Simulation summary

- β-Si3N4(0001) with 6.0 NH2 and 6.0 NH per nm², band of the twist of NH2 bonded to Hf and Si (mixed with the wag of NH2 bonded to Hf and Si; the higher in wavenumber of 2 such; one mode per cell) at the reacting site before the step N-H* + N-Hf(NH2)3* → (N)2Hf(NH2)2* + NH3 (earlier: HfCl4 binds at N-H and loses Cl as HCl, then NH3 replaces the grafted group's Cl with NH2, releasing HCl (three times)), 1.5 nm² cell: rev-vdW-DF2 (remark: not checked against measurements) IR band intensity per simulation cell (electric field along the surface normal) 1.7 km/mol
- BN in the cubic F-43m structure with 3.12% of the N atoms replaced by Ge (2.7×10²¹ cm⁻³), periodically repeated neutral impurity with 3m point symmetry, at the pure host's r2SCAN lattice constants, SOC not included: HSE06 on r2SCAN geometries (remark: not checked against measurements; another form is close in energy, and other methods may prefer it; one dopant per cell can't show mixed charge states) number of free carriers per dopant atom in the host bands 0.00
- second transition state of the Si-N bond-breaking wet-etch reaction of Si(NH2)F2-N(SiH3)2 (SiN_x cluster model) with aqueous H2F3⁻, 3 further explicit waters, etchant at 1 mol/L, associative path; at this point: 2 H transfers: B3LYP-D4/C-PCM d(Si–N) for the bond to the leaving group 1.743 angstrom, imaginary-mode frequency ν_i (magnitude) 207 cm⁻¹
- [VOF(OH)3]2− in water, sq. pyramidal, doublet: ωB97M-V/SMD//B3LYP-D4 with 12 explicit outer waters sum of IAO charges on the outer-shell water molecules -0.56 e
- amorphous In-Zn oxide (In:Zn = 1:2), 14 non-hydroxyl O atoms (those within 4 Å of the defect) at an O vacancy holding two H (charge +2; as one H on metal and a hydroxyl; the missing O was bonded to 2 In and 1 Zn; nearest metals Zn at 1.9 Å, In at 2.0 Å, In at 2.0 Å, In at 3.2 Å and Zn at 3.9 Å): r²SCAN (remark: not checked against measurements; a learned potential made the glass; without the cell's charged background, about 0.2 eV higher per unit of positive charge) mean initial-state O 1s core-level shift (CLS) in binding energy vs. the same atoms without the defect 0.12 eV
- CdF2(111), reaction Cd(acac)2* → Cd vacancy + Cd(acac)2(g) at a top Cd atom (originally bonded to 7 F), surface unit cell of 1.50 nm²: RPBE//r2SCAN+rVV10 (remark: not checked against measurements) desorption energy of the volatile etch product -0.12 eV
- excess bromine atom in a-TiSi, in one cell, at the highest saddle of the easiest endless path, with nearby atoms Ti 2.42, Ti 2.52, Ti 2.55, Si 2.56, Ti 2.56, Si 2.77, Ti 2.77 Å away, without zero-point energy: PBEsol on rescaled r2SCAN geometries (remark: not checked against measurements; a site's energy may be too low, if the glass itself settled; a most stable site has a host atom moved to another place, and a lower one may have been missed; an unconverged hop may be higher; the chain of hops may not join up in DFT; for H in metallic glasses such barriers are mostly above the measured ones; a learned potential made the glass) energy barrier to diffusion E_diff 2.66 eV
- W (Pm-3n, #223), Cl interstitial, lowest-energy site, Cl coordinated by 5 W: r²SCAN closest Cl-W contact 2.20 angstrom, d(Cl–nearest ideal W site) 1.79 angstrom
- Hf (P63/mmc), dissolved Os: optB86b-vdW on r2SCAN geometries (remark: the same calculation in r2SCAN missed its lab check on differences between solutes) equilibrium activation energy for diffusion by the vacancy mechanism, relative to its most stable site 3.12 eV
- clean TiN(100), Si atom (bonded to 2 C and 2 Cl, and to N of the surface) of intact adsorbed SiMe2Cl2, surface coverage 0.86 nm⁻²: r2SCAN on r2SCAN+rVV10 geometries (remark: partly dissociated, with a bond stretched by over 18%; at best metastable, as a reacted form is lower) atoms-in-molecules (AIM) charge on Si in the ground state 2.77 e, net Bader charge of the core-ionized silicon atom, core-hole charge included 1.92 e, extra electrons in the adsorbate's Bader volumes with the core hole relative to the ground state (overestimate of charge transfer) 0.73
- wurtzite GaN, Mn–vacancy defect pair (Mn_Ga–V_N), charge 0, spin 5/2, about Cs symmetry, nucleus: Ga with 4 N at 1.92 to 1.96 Å, 3.29 Å from the atom with the most spin, mean of 2 alike: DD-PBE0 on HSE06 geometries nuclear quadrupole coupling constant (NQCC) of gallium-69 -7.72 MHz, net unpaired spin inside the atomic Voronoi polyhedron 0.008 electrons
- monoclinic Ga2O3, Zr–vacancy defect pair (Zr_Ga–V_Ga), lowest-energy configuration for each charge state: DD-r2SCAN (remark: not checked against measurements) relaxation volume ΔV_rel of the 0 charge state 5.1 Å3